Simulation summary

gaseous S(OEt)2, name: diethoxosulfur
functional: ωB97M-V//ωB97X-D3(BJ)
contribution of sulfur 3p atomic orbitals to the molecular orbital holding the excess electron in the relaxed anion: 59 %
contribution of oxygen 2p atomic orbitals to the molecular orbital holding the excess electron in the relaxed anion: 32 %
RMS orbital radius of the additional electron in the relaxed negative ion: 1.7 angstrom